Computed values

Crystal, Space group, Method, Result
Ti2AlGe3, Amm2, r2SCAN meta-GGA, elastic tensor component C44 86.5 GPa; elastic tensor component C55 85.9 GPa; elastic tensor component C66 123 GPa
La2CoAl8, P4/mmm, r2SCAN meta-GGA, heat of formation -0.32 eV/atom
NaSmP4O12, P2_1/c, r2SCAN meta-GGA, elastic tensor component C46 -2.4 GPa
C12H17KO, P2_1, r²SCAN+rVV10, n(K 3p) per atom summed over filled states 6.0; occupied K 3p band centre relative to the VBM -13.18 eV; n(H 1s) per atom summed over filled states 0.7; occupied H 1s band centre relative to the VBM -5.66 eV; n(C 2p) per atom summed over filled states 2.9; occupied C 2p band centre relative to the VBM -5.36 eV
BaY2In3, P4/mmm, r2SCAN meta-GGA, average net Bader charge per Ba atom 1.08 e; average net Bader charge per Y atom 1.45 e; average net Bader charge per In atom -1.33 e
NiRuGa2, Fm-3m, r2SCAN meta-GGA, average net Bader charge per Ni atom -0.20 e; average net Bader charge per Ru atom -0.78 e; average net Bader charge per Ga atom 0.49 e
MoNiAs, Pnma, r2SCAN meta-GGA, avg. Bader vol. (Mo) 14.4 Å³; avg. Bader vol. (Ni) 10.9 Å³; avg. Bader vol. (As) 15.1 Å³
LiCa3Si2N5, C2/c, HSE06 hybrid DFT, calculated energy gap 3.66 eV
Ba2NpF8, C2/m, r2SCAN meta-GGA, calculated energy gap 1.56 eV
Bi3ScS6, R-3, r²SCAN+rVV10 shifted to the HSE06 gap, calculated offset of the absorption onset above the band gap 0.22 eV; lowest photon energy with direct absorption coefficient α_dir ≥ 10 μm⁻¹ 2.78 eV; direct absorption coefficient at 589 nm 0.00 per μm; ideal PCE at 0.5 μm absorber thickness (direct transitions only) 10.9 %
LaY2, C2/m, r2SCAN meta-GGA, avg. Bader vol. (La) 37.7 Å³; avg. Bader vol. (Y) 33.3 Å³
CeCo2Si2, I4/mmm, r2SCAN meta-GGA, n(Si 3p) per atom summed over filled states 2.9; barycentre of the filled part of the Si 3p band referenced to the Fermi energy -3.26 eV
C2H3K2O5P, P2_1/c, r²SCAN + SOC, VB spin splitting 0.00 meV; k-linear spin-splitting coefficient of the valence band 0.00 eV Å; conduction-band spin splitting 0.00 meV; CB spin-splitting coefficient α 0.00 eV Å
BaBi3, Cmcm, r²SCAN+rVV10, reflectance dip wavelength 420 nm; reflectivity at the dip 44 %
CsAgCu2Se2, C2/m, HSE06 hybrid DFT, calculated minimum direct band gap 2.68 eV; calculated band gap including spin-orbit coupling 2.56 eV
Sc2Ni2Be, C2/c, r2SCAN meta-GGA, avg. Bader vol. (Sc) 11.5 Å³; avg. Bader vol. (Ni) 21.9 Å³; avg. Bader vol. (Be) 6.3 Å³